Formula & Space group & Case & Method & Theoretical band gap [eV] \\
\hline
Rb2I2BrCl & Cm & +2.25% shear strain between [001] and [010] & B1WC & 3.00 \\
ScZr3 & Pmm2 & in the unit cell of YZr3 & LDA (VWN) & 0.00 \\
AgNO3 & R3c & - & HSE06 & 3.12 \\
KAl2F7 & Cmmm & - & HSE06 & 8.84 \\
LiCuSc2Se4 & I-42m & strained +1.8% in shear between [100] and [001] & r2SCAN0 & 3.50 \\
Ti2SO2 & C2 & - & r2SCAN & 0.00 \\
CaCuGa2Ge & I4mm & - & r2SCAN-L & 0.00 \\
SiAsN & P213 & - & evGW0@PBEsol & 1.29 \\
Nb3Mo3IrAl & R3 & - & r2SCAN & 0.00 \\
Ba2AuAlO4 & P4/mmm & - & DD-r2SCANH & 3.53 \\
Sr2ZrAlO6 & Fm-3m & in the unit cell of Sr2TiAlO6 & HSE06 & 0.00 \\
Hf2InAlC & P4/mmm & - & WC & 0.00 \\
Ca2AlBiO6 & I4/m & in the unit cell of Sr2AlBiO6 & HSE06 & 2.54 \\
MgHg2Te3 & Imm2 & - & GW (G0W0@HSE06) & 1.22 \\
TaRh4Al5 & P4/mmm & - & LDA & 0.00 \\
Tl2Ga2Se3Te & R3m & - & r2SCAN+D3(BJ)-ATM & 0.28 \\